Computed values

rhombohedral ordered MgSe$_{0.5}$Te$_{0.5}$ (R$\bar{3}$m), neutral $\mathrm{Mg_{i}}$, 52-atom simulation cell by B1WC (remark: doubtful: a hybrid seldom loses a moment, so this one has probably kept a false state from its start) => net spin magnetic moment per cell 0.000 Bohr magnetons, maximum site-projected spin moment 0.000 Bohr magnetons
hexagonal RhIrMg$_{4}$Ge$_{2}$ (P$\bar{6}$m2), (11$\bar{2}$0) facet, 10.7 Å slab by r2SCAN+SOC => computed band gap E$_{g}$ 0.00 eV
Mg3Gd (Fm-3m), (110) surface, 7.7 Å film by PBEsol+U (remark: not the ground state; doubtful: it includes the strain energy of another functional's geometry) => surface energy σ 0.97 J m-2
tetragonal ScSbSe (P4/nmm), (110) facet, 8.0 Å slab by r2SCAN+rVV10 => computed band gap E$_{g}$ 0.00 eV
In3SbS6 (P21/m) by MACE-MPA-0 (machine-learned potential) => ΔE$_{f}$ -0.46 eV atom⁻¹
MnRu2Sb (Fm-3m), Sc substituting for Mn, 1 in 8 by vdW-DF-cx (remark: doubtful: it includes the strain energy of another functional's geometry) => substitution energy -2.19 eV
WC-type MoP by PBEsol => near-Fermi-level density of states (DOS, window half-width ≈ 0.4 eV) 0.395 states/eV per atom
Mg2Cd2S3Te (P3m1), P substituting for Te, 1 in 4 by HSE06 (remark: doubtful) => computed largest gap near E$_{F}$ 1.031 eV, net spin magnetic moment per cell 0.000 Bohr magnetons, maximum site-projected spin moment 0.000 Bohr magnetons
tetragonal ZnHfMg (P4/nmm), (100) facet, 9.6 Å slab by PBEsol => surface energy σ 1.41 J m-2
tetragonal GaNiPdMn (I$\bar{4}$m2), (100) facet, 9.5 Å slab by r2SCAN+rVV10 => magnetic moment per atom 1.15 Bohr magnetons per atom
In6Ga2Te3Se5 (P3m1) by PBEsol+D3 => computed ε(lowest unoccupied) − ε(highest occupied) 0.100 eV
hexagonal AlMo$_{2}$N (P6$_{3}$/mmc), neutral $\mathrm{Vac_{N}}$, 32-atom simulation cell by PBEsol => near-Fermi-level density of states (DOS, window half-width ≈ 0.4 eV) 0.683 states/eV per atom
beta-CuI (P$\bar{3}$m1), ultrathin sheet, layer count 3 by r2SCAN+D3(BJ) => hole conductivity effective mass (directional harmonic mean) 0.580 m_e
cubic Cu$_{3}$AsSe$_{4}$ (P$\bar{4}$3m), $\mathrm{P_{As}}$, 1 of 8 replaced by PBEsol => substitution energy 0.07 eV
rhombohedral ZnNi$_{4}$ (R$\bar{3}$m), (10$\bar{1}$1) facet, 4.3 Å slab by HISS (remark: doubtful: the cells may be in different spin or electronic states, so their differences needn't come from the stated change) => near-Fermi-level density of states (DOS, window half-width ≈ 0.2 eV) 0.253 states/eV per atom, spin polarization P close to the Fermi level -6.65 %, maximum site-projected spin moment 0.988 Bohr magnetons
trigonal Cu$_{2}$UAs$_{2}$ (P$\bar{3}$m1), $\mathrm{Ag_{Cu}}$, 1 of 12 replaced by PBEsol => near-Fermi-level density of states (DOS, window half-width ≈ 0.4 eV) 1.035 states/eV per atom, spin polarization P close to the Fermi level 91.61 %, net spin magnetic moment per cell 12 Bohr magnetons, maximum site-projected spin moment 1.829 Bohr magnetons